r2SCAN run on Ti₂Mo₂Rh (space group I4/mmm, no. 139), manganese at the molybdenum position, 1 out of 10 finished: substitution energy E_sub = 0.76 eV
LDA run on chalcopyrite CdGeP2 (space group I-42d), Ti substituting for Cd, 1 in 8 finished: calculated gap between the highest occupied and lowest unoccupied levels = 0.059 eV
HSE06 run on MgS (space group Pmmn, no. 59), neutral sulfur vacancy (site 1 of 2), 72-atom host supercell, S-rich regime (remark: doubtful: it includes the strain energy of another functional's geometry) finished: defect formation energy = 4.50 eV
r2SCAN run on delta′-Ti₂N, cadmium at the titanium position, 1 out of 20 finished: D(E) averaged from about 0.4 eV below to about 0.4 eV above E_F = 0.506 states/eV per atom
PBEsol run on TiPdZnAl (space group F4̄3m, no. 216) finished: calculated band gap = 0.00 eV
r²SCAN+SOC run on (100) Sc₂Pd₂Ag surface (space group P4/mbm, no. 127), d_slab = 11.0 Å (remark: doubtful) finished: D(E) averaged from about 0.2 eV below to about 0.2 eV above E_F = 0.651 states/eV per atom
HSE06 run on Ca₈Pt₅Au (space group I4̄, no. 82), scandium at the calcium position (3-fold site), 1 out of 16 (remark: doubtful: this method may have relaxed the cell to another structure than the given one) finished: D(E) averaged from about 0.4 eV below to about 0.4 eV above E_F = 0.365 states/eV per atom
BLYP run on WMn₂ (space group P6₃/mmc, no. 194), iron at the manganese position (site 1 of 2), 1 out of 24 finished: D(E) averaged from about 0.4 eV below to about 0.4 eV above E_F = 1.232 states/eV per atom
HSE06 run on Y₄Ni₂SnGe₄ (space group P1̄, no. 2), arsenic at the germanium position (8-fold site), 1 out of 12 finished: D(E) averaged from about 0.4 eV below to about 0.4 eV above E_F = 0.318 states/eV per atom
r²SCAN+D3(BJ)-ATM run on Y2ZnSn (space group P21/m), (010) surface, 6.3 Å film finished: surface energy σ = 1.26 J m-2
PBEsol+D3(BJ) run on TlGaF₆ (space group R3̄, no. 148), silicon at the gallium position, 1 out of 4 (remark: doubtful: it includes the strain energy of another functional's geometry) finished: substitution energy E_sub = -2.94 eV
r²SCAN-L run on Np₂Pt₂In (space group P4/mbm, no. 127) finished: D(E) averaged from about 0.2 eV below to about 0.2 eV above E_F = 1.062 states/eV per atom, spin polarisation near the Fermi level = 43.12 %, highest spin moment of any atom = 3.525 μB
PET-OMat-S (machine-learned potential) run on CoPdPt₂Se₆ (space group R3̄, no. 148) finished: bulk modulus K = 52 GPa
HSE06 run on AlIn3N4 (space group Pm-3m) finished: bulk modulus K = 208 GPa
PBEsol run on Hf₄MoPd (space group P4/mmm, no. 123) finished: C33 = 193.3 GPa, C44 = 29.15 GPa, VRH Poisson's ratio = 0.373, aggregate compressional wave velocity V_P = 3.820 km/s, speed of sound (shear waves, polycrystal) = 1.720 km/s, Debye characteristic temperature from elastic data = 217.5 K
LDA run on (110) LaYNiCu surface (space group Amm2, no. 38), d_slab = 8.5 Å finished: work function = 2.68 eV
HSE06 run on Rh₂CoAl₃ (space group P4/mmm, no. 123) finished: total magnetic moment per atom = 0.14 Bohr magnetons per atom
HSE06 run on MgAg₃Ga₃ (space group R3̄, no. 148) finished: D(E) averaged from about 0.4 eV below to about 0.4 eV above E_F = 0.208 states/eV per atom
HSE06 run on Ba₃Rh₂BiO₉ (space group P3̄m1, no. 164), neutral interstitial carbon, 30 atoms/cell (remark: doubtful) finished: calculated largest E_g near the Fermi energy = 1.028 eV, net μ_spin per cell = 0.500 μB, highest spin moment of any atom = 0.164 μB
HSE06 run on YAlGeO₅ (space group Pbam, no. 55), nitrogen at the oxygen position (next to 2 Ge), 1 out of 20 (remark: doubtful: it includes the strain energy of another functional's geometry) finished: substitution energy E_sub = 5.43 eV
PET-OMat-S (machine-learned potential) run on (100) SrMoNiP₂ surface (space group I4̄m2, no. 119), d_slab = 5.8 Å finished: surface energy σ = 1.35 J m-2
PBEsol run on BaNi₂Al₉ (space group P6/mmm, no. 191), copper at the nickel position, 1 out of 4 finished: D(E) averaged from about 0.4 eV below to about 0.4 eV above E_F = 0.370 states/eV per atom
PBEsol run on Ta₃Ru (space group Pm3̄n, no. 223), iron at the ruthenium position, 1 out of 8 finished: D(E) averaged from about 0.4 eV below to about 0.4 eV above E_F = 0.642 states/eV per atom
HSE06 run on Ga₂AlAsSb₂ (space group Pm, no. 6), indium at the gallium position (site 1 of 4), 1 out of 8 finished: substitution energy E_sub = 0.39 eV